Simulation summary

compound; symmetry; measured; theory; remark; formation energy from the elements [eV atom⁻¹]
Al2CO (aluminum monoxycarbide); P-4m2, #115; -; DFT (LDA); -; -1.41
P2S3 (diphosphorus trisulfide); Pnma, #62; P2S3 (phase not stated): formation enthalpy -80 kJ/mol, or -0.166 eV/atom; PBEsol+D3(BJ); doubtful: it includes the strain energy of another functional's geometry; -0.15
ordered Na0.5K1.5S; P-4m2, #115; -; DFT-r2SCAN; -; -1.23
Ga3AlAsN3; Pm; -; MACE-MPA-0 (machine-learned potential); -; -0.37